ScGa3N4 (P-6m2), at 1.5 GPa / GGA-PBE / volume per atom: 11.8 Å³/atom
KPb2PCl2 (P-6m2), at 2 GPa / GGA-PBEsol / volume per atom: 26.7 Å³/atom